First-principles data

titanium diboride (P6/mmm), structure type AlB2, tensile axis ∥ [10-10], other σij = 0 by r2SCAN meta-GGA → volume change (at 1% tensile strain) 0.7 %, volume change (at 2.5% tensile strain) 1.8 %, volume change (at 5% tensile strain) 3.7 %, volume change (at 7.5% tensile strain) 5.6 %, volume change (at 10% tensile strain) 7.4 %, volume change (at 12.5% tensile strain) 9.1 %
Zn replacing Ni at the Σ9 (221) symmetric tilt boundary about [1-10] in CsCl-type NiAl, solute coverage of one atom per 0.74 nm² by RPBE (remark: not checked against measurements; the cut leaves faces that lie above the crystal's plain ones) → Rice-Wang change in the work of separation per solute atom (negative if embrittling) (solute at its most stable site on either fracture surface) -0.86 eV
amorphous indium-gallium oxide (1:2 In:Ga), O atom (bonded to 3 Ga; 3.66 Å from the defect) (the lower in coupling of 2 such) at interstitial H (charge -1; as a hydroxyl; nearest metals Ga at 2.4 Å, Ga at 2.4 Å, Ga at 2.5 Å, Ga at 2.7 Å and In at 2.9 Å) by LAK on r2SCAN geometries (remark: such values missed their lab check; a learned potential made the glass; metals trap two of the electrons, and in HSE06 such forms are almost never as stable as charge +1; includes a lasting rearrangement of the glass) → quadrupole coupling C_Q of ¹⁷O 4.56 MHz
hexagonal gallium nitride, interstitial aluminum atom (Al_{i}), charge state +1 by r2SCAN meta-GGA → on-site force constant of Al (softest direction) 18.6 eV/Å², on-site force constant of Al (intermediate direction) 18.6 eV/Å², on-site force constant of Al (stiffest direction) 23.9 eV/Å²